RbAuSe in Cmcm by DFT (PBEsol) -> computed energy band gap 1.7 eV